We ran PET-MAD-S 1.6 (machine-learned potential) on Ca₂PdH₄ [I4/mmm] and found that its bulk modulus B is 47 GPa.